First-principles data

SOGGA gives the (010) surface of Cu6Zn5Al [Cmmm] (6.3 Å film) (remark: doubtful) a density of states within about 0.2 eV of the Fermi level of 0.512 states/eV per atom.
DFT (r2SCAN) gives orthorhombic Al1 Hf3 Ru4 [Pmmm] a density of states within about 0.4 eV of the Fermi level of 0.330 states/eV per atom, a shear modulus (Hill average) of 104.7 GPa, a Young's modulus (Hill average) of 269.7 GPa, a Poisson's ratio (Hill average) of 0.288, a longitudinal speed of sound in a polycrystal of 5.293 km/s and a transverse speed of sound in a polycrystal of 2.888 km/s.